Computed values

| formula | symmetry | method | hyperbolic bandwidth [eV] | mean imaginary part of the interband dielectric function from 800 to 2500 nm |
|---|---|---|---|---|
| intermetallic Rh2NiGa | P4/mmm | DFT-r2SCAN | 0.00 | 35 |
| intermetallic MnAuZn2 | I4/mmm | DFT-r2SCAN | 0.00 | 13 |
| intermetallic Ti2MoMn | P4/mmm | DFT-r2SCAN | 0.00 | 48 |
| intermetallic CaPd2Zn3 | P6/mmm | DFT-r2SCAN | 0.00 | 31 |
| intermetallic CaMgIr | P-62m | DFT-r2SCAN | 0.00 | 35 |
| NbPdGa | P63/mmc | DFT-r2SCAN | 0.00 | 33 |
| intermetallic AgZn8 | C2/m | DFT-r2SCAN | 0.00 | 43 |
| NbVCAs | P-3m1 | DFT-r2SCAN | 0.00 | 39 |